Computed values

According to DFT (PBEsol), the neutral Ni self-interstitial in Ir3PtNi4Si8 in Pm (32-atom cell) has a density of states N(E) averaged over approximately EF ± 0.4 eV of 0.254 states/eV per atom.

According to SG4, Ba substituting for Sr in Sr2Ca3LaTe6 in C2/m (1 in 6) has a density of states N(E) averaged over approximately EF ± 0.4 eV of 0.296 states/eV per atom.

According to r2SCAN meta-GGA, a substitutional Hf impurity at the Ti site in TiMoSi in P31m (1 in 9) has a density of states N(E) averaged over approximately EF ± 0.4 eV of 0.788 states/eV per atom.

According to SOGGA, CaPdGe in P21/c has a density of states N(E) averaged over approximately EF ± 0.4 eV of 0.400 states/eV per atom.

According to rev-vdW-DF2, Pd5SnSe in P4/mmm has a density of states N(E) averaged over approximately EF ± 0.4 eV of 0.584 states/eV per atom.

At the r2SCAN+SOC level, a substitutional Mg impurity at the Ag site in AgZn7Ga4 in P-3m1 (1 in 4) shows a density of states N(E) averaged over approximately EF ± 0.4 eV of 0.257 states/eV per atom.

According to DFT (PBEsol), La2ScRh4Si3 in C222 has a density of states N(E) averaged over approximately EF ± 0.4 eV of 0.594 states/eV per atom.

According to HSE06 hybrid DFT, La4SbN2 in P21/m has a density of states N(E) averaged over approximately EF ± 0.4 eV of 0.470 states/eV per atom.

At the BEEF-vdW level, Co4InO8 in F-43m shows a density of states N(E) averaged over approximately EF ± 0.4 eV of 0.864 states/eV per atom, a spin polarisation in the vicinity of the Fermi level of -31.41 % and a largest single-site spin moment (m_max) of 0.203 μ_B.

At the MS2 level, Ga3Al2N2SbP2 in Cm shows a density of states N(E) averaged over approximately EF ± 0.4 eV of 0.095 states/eV per atom.

According to r2SCAN meta-GGA, a substitutional Mo impurity at the Hf site (next to 6 Hf and 8 Mn) in Hf3Mn2Ir in P4/mmm (8.33% Mo) has a density of states N(E) averaged over approximately EF ± 0.4 eV of 0.622 states/eV per atom, a M_tot per cell of 0.000 μ_B and a largest single-site spin moment (m_max) of 0.000 μ_B.

At the r2SCAN+SOC level, a substitutional Pb impurity at the Al site (next to 6 Al, 3 Co, 4 Ir and 1 Pt) in Ir2Co2PtAl5 in P-1 (1 in 15) shows a density of states N(E) averaged over approximately EF ± 0.4 eV of 0.332 states/eV per atom.

According to r2SCAN meta-GGA, BaZnIn4 in P21/m has a density of states N(E) averaged over approximately EF ± 0.4 eV of 0.387 states/eV per atom.

According to r2SCAN meta-GGA, a neutral Sc vacancy in Y3Sc3IrTe2 in P31m (27-atom cell) has a density of states N(E) averaged over approximately EF ± 0.4 eV of 0.787 states/eV per atom.

At the r2SCAN+rVV10 level, Ti substituting for Zr in MnFeZrSi2 in I-4m2 (1 in 5) shows a density of states N(E) averaged over approximately EF ± 0.4 eV of 0.447 states/eV per atom, a spin polarisation in the vicinity of the Fermi level of 17.10 %, a M_tot per cell of 24.01 μ_B and a largest single-site spin moment (m_max) of 2.759 μ_B.

At the DFT-LDA level, Cs3KHf4Te8 in R3m shows a density of states N(E) averaged over approximately EF ± 0.4 eV of 0.511 states/eV per atom.

At the r2SCAN meta-GGA level, Co2WSi2 in Fmmm shows a density of states N(E) averaged over approximately EF ± 0.4 eV of 0.653 states/eV per atom, a polycrystalline shear modulus in the Voigt-Reuss-Hill approximation of 97.45 GPa, a Young's modulus (Voigt–Reuss–Hill average) of 258.3 GPa, a VRH Poisson's ratio of 0.325, a longitudinal wave speed cL in a polycrystal of 6.192 km s⁻¹ and a polycrystalline shear wave velocity of 3.152 km s⁻¹.

According to LAK, a neutral Al vacancy defect (site 2 of 3) in Y2Pd3AgAl4 in P-4m2 (30-atom cell) has a density of states N(E) averaged over approximately EF ± 0.4 eV of 0.552 states/eV per atom.

At the HSE06 hybrid DFT level, a neutral Zn antisite on the La site in Mg8LaZn4 in I4/mmm (52-atom cell) shows a density of states N(E) averaged over approximately EF ± 0.4 eV of 0.319 states/eV per atom.

At the vdW-DF-cx level, V3FePt12 in P4/mmm shows a density of states N(E) averaged over approximately EF ± 0.4 eV of 1.124 states/eV per atom, a spin polarisation in the vicinity of the Fermi level of 24.09 % and a largest single-site spin moment (m_max) of 3.221 μ_B.

At the HISS level, Ta2W3Mo2 in C2/m shows a density of states N(E) averaged over approximately EF ± 0.4 eV of 0.417 states/eV per atom.

According to LAK, a neutral Cu antisite on the Au site in LaAuCu4 in F-43m (24-atom cell) has a density of states N(E) averaged over approximately EF ± 0.4 eV of 0.451 states/eV per atom.

According to HSE06 hybrid DFT, a substitutional Hf impurity at the Y site (next to 3 S, 1 Se and 2 Si) in Y4SiSeS2 in P2/m (1 in 16) has a density of states N(E) averaged over approximately EF ± 0.4 eV of 0.289 states/eV per atom.

At the HSE06 hybrid DFT level, Pd substituting for Hf in AlB2-type HfB2 in P6/mmm (1 in 8) shows a density of states N(E) averaged over approximately EF ± 0.4 eV of 0.125 states/eV per atom.

At the HSE06 hybrid DFT level, a substitutional O impurity at the N site in ScZrN in P3m1 (1 in 9) shows a density of states N(E) averaged over approximately EF ± 0.4 eV of 0.513 states/eV per atom.

According to HSE06 hybrid DFT, Sr2TiAlO6 in Fm-3m has a density of states N(E) averaged over approximately EF ± 0.4 eV of 0.353 states/eV per atom.

At the DFT (PBEsol) level, a neutral O vacancy defect (4-fold site) in TiBi2FeO6 in R3 (30-atom cell) shows a density of states N(E) averaged over approximately EF ± 0.4 eV of 0.313 states/eV per atom, a spin polarisation in the vicinity of the Fermi level of -94.65 %, a M_tot per cell of 12 μ_B and a largest single-site spin moment (m_max) of 3.530 μ_B.

At the MS-B86bl level, a substitutional Ga impurity at the Pt site (next to 3 Cu and 9 Pt) in Pt6Pd2Cu in P-6m2 (16.7% Ga) shows a density of states N(E) averaged over approximately EF ± 0.4 eV of 1.044 states/eV per atom.

According to HSE06 hybrid DFT, a neutral Pd interstitial in NaPdTl2F6 in I4/mmm (30-atom cell) has a density of states N(E) averaged over approximately EF ± 0.4 eV of 0.183 states/eV per atom.

According to r2SCAN meta-GGA, a substitutional Ga impurity at the Co site in Mn2CoGe in F-43m (1 in 8) (remark: doubtful: the cells may be in different spin or electronic states, so their differences needn't come from the stated change) has a density of states N(E) averaged over approximately EF ± 0.4 eV of 0.544 states/eV per atom, a spin polarisation in the vicinity of the Fermi level of 13.51 %, a M_tot per cell of 21.73 μ_B and a largest single-site spin moment (m_max) of 3.543 μ_B.

At the DFT (PBEsol) level, Y5AuSe4 in I4/m shows a density of states N(E) averaged over approximately EF ± 0.4 eV of 0.446 states/eV per atom.

According to r2SCAN meta-GGA, Sr2Ir4SnSb3 in C222 has a density of states N(E) averaged over approximately EF ± 0.4 eV of 0.514 states/eV per atom.